Relaxed structures from a DFT study of these cases:
- the reaction Ga(CF3COO)2* + F* + CF3COOH(g) → Ga(CF3COO)3* + HF(g) at a top Ga atom (originally bonded to 3 F and 2 O) on fluorinated β-Ga2O3(010), with 11.6 F per nm²
- the reaction Ga(CF3COO)3* → Ga vacancy + Ga(CF3COO)3(g) at a top Ga atom (originally bonded to 3 F and 2 O) on fluorinated β-Ga2O3(010), with 11.6 F per nm²
- the reaction Ga* + 3 F* → Ga vacancy + GaF3(g) at a top Ga atom (originally bonded to 3 F and 2 O) on fluorinated β-Ga2O3(010), with 11.6 F per nm²
- the reaction Ga* + 3 F* + 3 CF3COOH(g) → Ga vacancy + Ga(CF3COO)3(g) + 3 HF(g) at a top Ga atom (originally bonded to 3 F and 2 O) on fluorinated β-Ga2O3(010), with 11.6 F per nm²
- the vacancy left by removing a top Ga atom (originally bonded to 3 F and 2 O) and 3 F on fluorinated β-Ga2O3(010), with 11.6 F per nm²
- a top Ga atom (originally bonded to 3 F and 2 O) carrying 2 CF3COO (the surface has 2 F fewer) on fluorinated β-Ga2O3(010), with 11.6 F per nm²
- a top Ga atom (originally bonded to 3 F and 2 O) carrying 3 CF3COO (the surface has 3 F fewer) on fluorinated β-Ga2O3(010), with 11.6 F per nm²

They can include metastable forms and reference structures, such as a clean host or a free molecule. Learned potentials proposed many of the starting structures, and made any amorphous part.

A slab (C6F38Ga48O62), relaxed in r2SCAN+rVV10 with the first 48 atoms held:
154
Lattice="11.595 0 0 -2.9132 11.8541 0 0 0 30" pbc="T T F"
F 0.421 1.846 6.002
F 6.207 1.847 6.006
F 2.45 10.017 6.001
F 8.243 10.016 6
F 1.438 5.93 6.186
F 7.235 5.929 6.186
F 4.337 5.929 6.371
F 10.134 5.93 6.371
Ga 0.072 5.023 7.224
Ga 5.868 5.022 7.224
Ga 2.802 6.839 7.224
Ga 8.6 6.838 7.224
F 1.545 0.019 7.572
F 7.342 0.02 7.572
Ga 1.18 1.976 7.566
Ga 6.975 1.976 7.567
O 1.456 3.825 7.609
F 4.438 3.794 7.647
O 7.253 3.825 7.608
F 10.237 3.793 7.646
O 1.418 8.035 7.608
O 7.216 8.034 7.609
F -1.565 8.067 7.646
F 4.232 8.066 7.645
Ga 1.692 9.885 7.566
Ga 7.489 9.884 7.566
F 1.327 11.842 7.574
F 7.126 11.844 7.573
O 0.003 5.939 8.832
O 2.871 5.923 8.832
O 5.801 5.938 8.832
O 8.669 5.922 8.832
O 2.711 2.022 8.922
O 8.508 2.022 8.923
Ga 2.882 4.02 8.894
Ga 8.68 4.019 8.893
Ga -0.009 7.841 8.893
Ga 5.79 7.84 8.894
O 0.161 9.838 8.921
O 5.959 9.839 8.92
Ga 4.268 1.071 9.055
Ga 10.066 1.071 9.054
O 0.104 1.823 9.086
O 5.9 1.823 9.087
O 2.77 10.037 9.085
O 8.567 10.038 9.085
Ga -1.396 10.79 9.053
Ga 4.402 10.79 9.053
Ga -0.044 4.848 10.317
Ga 5.761 4.837 10.309
Ga 2.91 7.018 10.318
Ga 8.719 7.016 10.317
O 4.153 3.964 10.377
O 9.952 3.958 10.373
O -1.277 7.909 10.375
O 4.519 7.893 10.377
O 7.325 3.83 10.47
O 1.535 3.853 10.463
O 1.349 8.036 10.477
O 7.137 8.005 10.46
O 10.063 0.045 10.571
O 4.258 0.085 10.615
Ga 7.13 1.836 10.572
Ga 1.35 1.858 10.552
Ga 1.538 10.03 10.575
Ga 7.328 9.994 10.553
O -1.395 11.801 10.585
O 4.414 11.781 10.606
O 0.062 5.901 11.835
O 8.621 5.974 11.841
Ga 2.968 4.085 11.881
Ga 8.765 4.054 11.887
O 5.852 5.848 11.853
O 2.821 6.007 11.867
Ga -0.092 7.819 11.893
Ga 5.708 7.766 11.885
O 2.777 2.087 11.994
O 8.581 2.062 11.98
O 0.093 9.804 12.004
O 5.892 9.764 11.993
Ga 10.152 1.069 12.103
O 5.978 1.902 12.109
O 0.158 1.959 12.055
O 8.52 9.874 12.059
O 2.687 9.97 12.109
Ga -1.486 10.787 12.129
Ga 4.344 1.069 12.206
Ga 4.327 10.783 12.177
O 4.202 4.098 13.389
O 10.009 4.134 13.356
Ga 5.854 4.815 13.366
Ga 0.03 4.906 13.368
Ga 8.657 6.966 13.38
Ga 2.83 7.056 13.38
O -1.32 7.744 13.381
O 4.488 7.74 13.376
Ga 1.402 1.899 13.531
O 7.418 3.896 13.503
O 1.584 3.957 13.463
O 7.086 7.884 13.48
O 1.269 7.979 13.527
Ga 7.269 9.921 13.529
Ga 7.237 1.853 13.592
Ga 1.445 10.039 13.616
O -1.479 11.845 13.637
O 7.21 11.834 13.581
O 4.384 11.788 13.737
O 4.268 0.094 13.778
F 3.013 9.699 14.747
F 5.733 2.116 14.799
O 8.664 2.122 14.827
F -0.132 2.201 14.756
Ga 3.01 4.019 14.816
F 8.803 9.662 14.795
O 2.733 2.189 14.853
Ga 8.93 3.963 14.87
F 0.119 5.937 14.873
F 5.901 5.853 14.882
F 8.584 5.92 14.884
F 2.79 5.95 14.864
Ga 5.619 7.816 14.867
Ga -0.216 7.917 14.886
O 5.972 9.647 14.879
O 0.044 9.775 14.896
Ga 10.057 0.946 15.166
Ga -1.418 10.886 15.243
Ga 4.61 10.779 15.312
Ga 4.132 1.105 15.434
F 11.505 0.042 15.986
F 8.832 0.027 16.251
O 2.522 11.777 16.286
F 4.834 7.647 16.417
O 2.549 0.092 16.475
F 9.652 4.09 16.454
F -0.912 7.726 16.472
O 3.533 4.247 16.607
O 4.462 2.23 17.041
O 3.976 10.374 17.097
C 2.897 10.993 17.194
C 4.063 3.362 17.343
F -1.888 10.153 17.508
C 1.917 0.533 17.574
O 1.949 1.635 18.028
F 1.091 9.81 18.056
C -1.78 11.26 18.309
C 2.025 10.697 18.426
F 8.6 11.651 18.649
C 4.288 3.831 18.801
F 5.279 4.73 18.808
F 1.424 11.809 18.851
F 3.186 4.398 19.28
F 2.741 10.188 19.411
F -1.131 10.889 19.406
F 4.629 2.812 19.582

A slab (C6F38Ga48O62), relaxed in r2SCAN+rVV10 with the first 48 atoms held:
154
Lattice="11.595 0 0 -2.9132 11.8541 0 0 0 30" pbc="T T F"
F 0.421 1.846 6.002
F 6.207 1.847 6.006
F 2.45 10.017 6.001
F 8.243 10.016 6
F 1.438 5.93 6.186
F 7.235 5.929 6.186
F 4.337 5.929 6.371
F 10.134 5.93 6.371
Ga 0.072 5.023 7.224
Ga 5.868 5.022 7.224
Ga 2.802 6.839 7.224
Ga 8.6 6.838 7.224
F 1.545 0.019 7.572
F 7.342 0.02 7.572
Ga 1.18 1.976 7.566
Ga 6.975 1.976 7.567
O 1.456 3.825 7.609
F 4.438 3.794 7.647
O 7.253 3.825 7.608
F 10.237 3.793 7.646
O 1.418 8.035 7.608
O 7.216 8.034 7.609
F -1.565 8.067 7.646
F 4.232 8.066 7.645
Ga 1.692 9.885 7.566
Ga 7.489 9.884 7.566
F 1.327 11.842 7.574
F 7.126 11.844 7.573
O 0.003 5.939 8.832
O 2.871 5.923 8.832
O 5.801 5.938 8.832
O 8.669 5.922 8.832
O 2.711 2.022 8.922
O 8.508 2.022 8.923
Ga 2.882 4.02 8.894
Ga 8.68 4.019 8.893
Ga -0.009 7.841 8.893
Ga 5.79 7.84 8.894
O 0.161 9.838 8.921
O 5.959 9.839 8.92
Ga 4.268 1.071 9.055
Ga 10.066 1.071 9.054
O 0.104 1.823 9.086
O 5.9 1.823 9.087
O 2.77 10.037 9.085
O 8.567 10.038 9.085
Ga -1.396 10.79 9.053
Ga 4.402 10.79 9.053
Ga -0.044 4.848 10.317
Ga 5.761 4.837 10.309
Ga 2.91 7.019 10.318
Ga 8.719 7.016 10.317
O 4.153 3.964 10.377
O 9.952 3.958 10.373
O -1.277 7.909 10.375
O 4.519 7.894 10.377
O 7.325 3.83 10.47
O 1.535 3.854 10.463
O 1.349 8.036 10.477
O 7.137 8.005 10.46
O 10.063 0.045 10.571
O 4.258 0.085 10.615
Ga 7.13 1.836 10.572
Ga 1.349 1.857 10.552
Ga 1.538 10.03 10.575
Ga 7.327 9.994 10.553
O -1.395 11.801 10.585
O 4.414 11.781 10.606
O 0.062 5.901 11.835
O 8.622 5.974 11.841
Ga 2.968 4.086 11.88
Ga 8.765 4.054 11.887
O 5.852 5.849 11.852
O 2.821 6.007 11.866
Ga -0.092 7.818 11.894
Ga 5.708 7.766 11.884
O 2.777 2.086 11.994
O 8.581 2.061 11.981
O 0.093 9.804 12.005
O 5.892 9.764 11.993
Ga 10.152 1.069 12.103
O 5.978 1.901 12.109
O 0.158 1.959 12.055
O 8.52 9.874 12.059
O 2.687 9.971 12.109
Ga -1.485 10.786 12.129
Ga 4.343 1.068 12.206
Ga 4.327 10.784 12.177
O 4.203 4.099 13.388
O 10.009 4.133 13.356
Ga 5.854 4.816 13.366
Ga 0.03 4.905 13.368
Ga 8.657 6.966 13.379
Ga 2.83 7.055 13.38
O -1.32 7.745 13.381
O 4.487 7.739 13.374
Ga 1.403 1.899 13.532
O 7.417 3.897 13.503
O 1.585 3.956 13.462
O 7.086 7.884 13.479
O 1.269 7.979 13.527
Ga 7.269 9.921 13.53
Ga 7.236 1.852 13.593
Ga 1.446 10.039 13.616
O -1.479 11.845 13.636
O 7.21 11.834 13.581
O 4.384 11.787 13.737
O 4.267 0.093 13.778
F 3.014 9.699 14.747
F 5.732 2.116 14.799
O 8.664 2.122 14.827
F -0.132 2.202 14.756
Ga 3.013 4.018 14.815
F 8.803 9.661 14.795
O 2.733 2.189 14.855
Ga 8.93 3.963 14.87
F 0.117 5.936 14.873
F 2.787 5.949 14.863
F 5.901 5.854 14.882
F 8.586 5.92 14.884
Ga 5.617 7.816 14.866
Ga -0.217 7.916 14.885
O 5.973 9.646 14.88
O 0.044 9.774 14.897
Ga 10.057 0.946 15.165
Ga -1.417 10.885 15.241
Ga 4.61 10.779 15.312
Ga 4.13 1.102 15.435
F 11.506 0.043 15.985
F 8.834 0.027 16.251
O 2.523 11.776 16.286
F 4.825 7.648 16.413
O 2.55 0.091 16.474
F 9.646 4.091 16.457
F -0.909 7.725 16.473
O 3.561 4.252 16.598
O 4.468 2.227 17.042
O 3.979 10.375 17.098
C 2.899 10.993 17.195
C 4.094 3.37 17.335
F -1.888 10.155 17.509
C 1.917 0.536 17.57
O 1.951 1.639 18.022
F 1.093 9.81 18.057
C -1.781 11.264 18.307
C 2.027 10.697 18.427
F 8.599 11.655 18.646
F 5.408 4.697 18.748
C 4.365 3.856 18.779
F 1.427 11.81 18.852
F 3.308 4.497 19.264
F 2.744 10.19 19.412
F -1.132 10.896 19.405
F 4.663 2.836 19.576

A slab (C6F38Ga48O62), relaxed in r2SCAN+rVV10 with the first 48 atoms held:
154
Lattice="11.595 0 0 -2.9132 11.8541 0 0 0 30" pbc="T T F"
F 0.421 1.846 6.002
F 6.207 1.847 6.006
F 2.45 10.017 6.001
F 8.243 10.016 6
F 1.438 5.93 6.186
F 7.235 5.929 6.186
F 4.337 5.929 6.371
F 10.134 5.93 6.371
Ga 0.072 5.023 7.224
Ga 5.868 5.022 7.224
Ga 2.802 6.839 7.224
Ga 8.6 6.838 7.224
F 1.545 0.019 7.572
F 7.342 0.02 7.572
Ga 1.18 1.976 7.566
Ga 6.975 1.976 7.567
O 1.456 3.825 7.609
F 4.438 3.794 7.647
O 7.253 3.825 7.608
F 10.237 3.793 7.646
O 1.418 8.035 7.608
O 7.216 8.034 7.609
F -1.565 8.067 7.646
F 4.232 8.066 7.645
Ga 1.692 9.885 7.566
Ga 7.489 9.884 7.566
F 1.327 11.842 7.574
F 7.126 11.844 7.573
O 0.003 5.939 8.832
O 2.871 5.923 8.832
O 5.801 5.938 8.832
O 8.669 5.922 8.832
O 2.711 2.022 8.922
O 8.508 2.022 8.923
Ga 2.882 4.02 8.894
Ga 8.68 4.019 8.893
Ga -0.009 7.841 8.893
Ga 5.79 7.84 8.894
O 0.161 9.838 8.921
O 5.959 9.839 8.92
Ga 4.268 1.071 9.055
Ga 10.066 1.071 9.054
O 0.104 1.823 9.086
O 5.9 1.823 9.087
O 2.77 10.037 9.085
O 8.567 10.038 9.085
Ga -1.396 10.79 9.053
Ga 4.402 10.79 9.053
Ga -0.042 4.848 10.317
Ga 5.759 4.834 10.304
Ga 2.91 7.018 10.318
Ga 8.719 7.018 10.316
O 4.153 3.956 10.374
O 9.954 3.958 10.372
O -1.275 7.908 10.377
O 4.517 7.895 10.375
O 1.534 3.847 10.465
O 7.326 3.832 10.468
O 1.349 8.037 10.479
O 7.136 8.006 10.457
O 10.06 0.046 10.569
O 4.261 0.086 10.616
Ga 1.35 1.849 10.557
Ga 7.131 1.84 10.57
Ga 1.535 10.031 10.576
Ga 7.328 9.995 10.55
O -1.394 11.794 10.593
O 4.412 11.785 10.603
O 0.067 5.899 11.835
O 5.85 5.85 11.842
O 8.625 5.981 11.842
Ga 2.967 4.075 11.876
Ga 8.766 4.062 11.885
O 2.824 5.999 11.862
Ga -0.091 7.818 11.898
Ga 5.707 7.767 11.881
O 2.777 2.073 12.004
O 8.583 2.066 11.976
O 0.091 9.808 12.011
O 5.885 9.765 11.987
Ga 10.154 1.07 12.099
O 0.169 1.94 12.064
O 5.98 1.908 12.111
O 8.516 9.877 12.057
O 2.681 9.978 12.111
Ga 4.349 1.068 12.208
Ga -1.489 10.791 12.151
Ga 4.323 10.787 12.17
O 4.216 4.086 13.374
O 10.012 4.138 13.351
Ga 5.859 4.823 13.355
Ga 0.041 4.891 13.362
Ga 8.659 6.979 13.379
Ga 2.829 7.051 13.371
O -1.313 7.748 13.391
O 4.484 7.736 13.371
O 1.597 3.942 13.46
O 7.421 3.904 13.495
O 7.076 7.877 13.466
O 1.272 7.977 13.523
Ga 7.256 9.925 13.519
Ga 1.407 1.871 13.556
Ga 7.25 1.861 13.582
Ga 1.438 10.048 13.62
O 7.187 11.837 13.573
O -1.488 11.816 13.688
O 4.371 11.796 13.727
O 4.281 0.107 13.793
F -0.129 2.219 14.74
F 3.008 9.706 14.746
F 5.758 2.126 14.831
O 8.664 2.141 14.821
Ga 3.029 4.016 14.798
F 8.755 9.623 14.774
O 2.754 2.187 14.874
Ga 8.937 3.979 14.867
F 5.901 5.85 14.877
F 0.128 5.921 14.864
F 2.784 5.942 14.853
F 8.587 5.928 14.884
Ga 5.616 7.813 14.861
Ga -0.194 7.911 14.89
O 5.964 9.642 14.868
O 0.057 9.776 14.908
Ga 10.042 0.956 15.159
Ga -1.465 10.81 15.296
Ga 4.605 10.775 15.288
Ga 4.178 1.127 15.439
F 11.431 0.075 15.993
F 8.775 0.05 16.228
O 2.489 11.758 16.343
F 4.83 7.637 16.411
F 9.651 4.097 16.456
O 3.688 4.296 16.544
F -0.834 7.689 16.493
O 2.534 0.25 16.57
O 4.47 2.24 17.076
O 4.007 10.367 17.077
C 2.944 10.997 17.234
C 4.232 3.435 17.295
O -1.586 10.441 17.3
C -0.972 11.491 17.526
F 1.118 10.011 18.303
F 5.844 4.694 18.424
C 4.714 4.013 18.649
C 2.202 10.764 18.559
C 1.763 0.312 18.904
F 0.463 0.6 19.023
F 2.449 1.451 18.994
F 4.717 0.075 19.071
F 3.806 4.836 19.162
F 2.959 10.138 19.438
F 4.964 3.042 19.521
F -0.8 11.358 19.897

A slab (C6F38Ga48O62), relaxed in r2SCAN+rVV10 with the first 48 atoms held:
154
Lattice="11.595 0 0 -2.9132 11.8541 0 0 0 30" pbc="T T F"
F 0.421 1.846 6.002
F 6.207 1.847 6.006
F 2.45 10.017 6.001
F 8.243 10.016 6
F 1.438 5.93 6.186
F 7.235 5.929 6.186
F 4.337 5.929 6.371
F 10.134 5.93 6.371
Ga 0.072 5.023 7.224
Ga 5.868 5.022 7.224
Ga 2.802 6.839 7.224
Ga 8.6 6.838 7.224
F 1.545 0.019 7.572
F 7.342 0.02 7.572
Ga 1.18 1.976 7.566
Ga 6.975 1.976 7.567
O 1.456 3.825 7.609
F 4.438 3.794 7.647
O 7.253 3.825 7.608
F 10.237 3.793 7.646
O 1.418 8.035 7.608
O 7.216 8.034 7.609
F -1.565 8.067 7.646
F 4.232 8.066 7.645
Ga 1.692 9.885 7.566
Ga 7.489 9.884 7.566
F 1.327 11.842 7.574
F 7.126 11.844 7.573
O 0.003 5.939 8.832
O 2.871 5.923 8.832
O 5.801 5.938 8.832
O 8.669 5.922 8.832
O 2.711 2.022 8.922
O 8.508 2.022 8.923
Ga 2.882 4.02 8.894
Ga 8.68 4.019 8.893
Ga -0.009 7.841 8.893
Ga 5.79 7.84 8.894
O 0.161 9.838 8.921
O 5.959 9.839 8.92
Ga 4.268 1.071 9.055
Ga 10.066 1.071 9.054
O 0.104 1.823 9.086
O 5.9 1.823 9.087
O 2.77 10.037 9.085
O 8.567 10.038 9.085
Ga -1.396 10.79 9.053
Ga 4.402 10.79 9.053
Ga -0.037 4.848 10.317
Ga 5.761 4.837 10.307
Ga 2.909 7.013 10.324
Ga 8.715 7.016 10.317
O 4.155 3.96 10.374
O 9.956 3.962 10.371
O -1.277 7.901 10.375
O 4.514 7.894 10.375
O 1.539 3.848 10.465
O 7.327 3.834 10.472
O 1.347 8.029 10.478
O 7.134 8.006 10.457
Ga 7.327 9.995 10.548
O 10.06 0.047 10.569
O 4.262 0.084 10.615
Ga 7.129 1.843 10.573
Ga 1.351 1.85 10.555
Ga 1.534 10.026 10.571
O -1.395 11.794 10.593
O 4.411 11.788 10.601
O 0.076 5.893 11.84
O 5.85 5.859 11.843
O 8.616 5.98 11.847
Ga 2.975 4.073 11.88
Ga 8.777 4.065 11.885
O 2.828 5.996 11.874
Ga -0.095 7.81 11.894
Ga 5.701 7.773 11.883
O 2.782 2.072 11.993
O 8.586 2.077 11.974
O 0.089 9.797 12.003
O 5.884 9.767 11.986
Ga 10.156 1.075 12.095
O 5.979 1.91 12.12
O 0.168 1.953 12.063
O 8.516 9.87 12.051
O 2.68 9.965 12.099
Ga -1.489 10.783 12.148
Ga 4.351 1.063 12.207
Ga 4.315 10.781 12.163
O 4.241 4.073 13.373
O 10.018 4.145 13.357
Ga 5.866 4.848 13.363
Ga 0.053 4.893 13.373
Ga 2.825 7.039 13.393
Ga 8.651 6.986 13.381
O -1.314 7.735 13.38
O 4.473 7.744 13.374
Ga 1.421 1.867 13.544
O 1.61 3.939 13.471
O 7.409 3.9 13.519
O 7.066 7.882 13.469
O 1.275 7.977 13.544
Ga 7.26 9.929 13.515
Ga 7.256 1.871 13.582
Ga 1.426 10.022 13.61
O 7.197 11.842 13.568
O -1.5 11.817 13.672
O 4.395 11.813 13.703
O 4.285 0.075 13.774
F 3.026 9.768 14.714
O 8.686 2.145 14.81
F -0.094 2.206 14.766
O 2.801 2.162 14.826
Ga 3.061 3.988 14.8
F 8.75 9.611 14.76
F 5.812 1.954 14.918
Ga 8.94 3.984 14.871
F 0.15 5.933 14.87
F 2.82 5.914 14.872
F 5.883 5.874 14.889
F 8.569 5.927 14.879
Ga 5.598 7.837 14.865
Ga -0.223 7.922 14.898
O 5.969 9.66 14.873
O 0.016 9.781 14.889
Ga 10.069 0.969 15.152
Ga -1.503 10.833 15.3
Ga 4.659 10.847 15.274
Ga 4.152 1.029 15.44
F 11.396 0.014 16.002
F 8.829 0.069 16.237
F -0.988 7.671 16.44
F 4.787 7.699 16.409
O 2.339 0.339 16.521
F 9.654 4.105 16.46
O 3.73 4.201 16.555
O 1.786 11.356 16.583
F 1.904 8.394 17.045
O 3.877 10.648 16.961
O 4.454 2.116 17.078
C 2.632 10.606 17.093
C 4.216 3.31 17.312
O -1.51 10.397 17.327
C -0.915 11.461 17.52
C 2.114 9.398 17.92
F 0.964 9.661 18.533
C 4.521 3.813 18.746
F 5.05 5.03 18.715
F 3.003 9.005 18.814
C 2.211 0.167 18.937
F 1.489 1.292 19.043
F 3.493 0.478 19.153
F 5.353 2.989 19.373
F 3.365 3.857 19.423
F -1.101 11.162 19.858
